| compound | system | functional | remark | result |
|---|---|---|---|---|
| unsupported c-ZrO₂(111) film (P4̄3m, 5 cation layers) | at +1.5% biaxial strain, bare, held to its symmetry | r2SCAN on r2SCAN+rVV10 geometries | not checked against measurements; keeps its phase only while its symmetry is held | surface formation energy (mean of both faces, relative to the equally strained crystal) 1.3 J m-2; excess energy over the strain-free bulk monoclinic polymorph (P21/c) 491.4 meV per cation; absolute electrostatic potential energy difference between the vacuum regions on either side of the slab 0.08 eV |
| free-standing (1̄11) slab of monoclinic (P21/c) HfO₂ with 8 cation layers | with 4 H2O taken up on each face per 44 Å² cell | LDA on r2SCAN+rVV10 geometries | the same calculation in r2SCAN+rVV10 missed its lab check | surface formation energy (mean of both faces, relative to the crystal and free H2O at 0 K) -0.8 J m-2; reaction energy per H₂O taken up by the bare film (negative if exothermic) -1.526 eV |
| unsupported (100) nanosheet comprising 8 cationic layers of t-Hf₀.₅Zr₀.₅O₂ (P42/nmc) | indexed on a 3.6 × 3.6 × 5.2 Å cell, Hf and Zr in alternate planes, with 1 H2O taken up on each face per 37 Å² cell | one-shot HSE06 on r2SCAN+rVV10 orbitals and geometries | the same calculation in r2SCAN+rVV10 missed its lab check; it may have no barrier to the lower form; only metastable | surface formation energy (mean of both faces, relative to the crystal and free H2O at 0 K) 0.6 J m-2 |